Computed values

1. ordered Sc$_{2}$Te$_{0.5}$Se$_{2.5}$ (space group C2), ε = +3.6% along [100], all other strain components zero: r²SCAN (remark: doubtful) electron effective mass m* 1.29 m_0
2. ZrTeFI (space group R3m), R3m order with 55% unlike pairs: HSE06+D3 average volume per atom 25 Å3/atom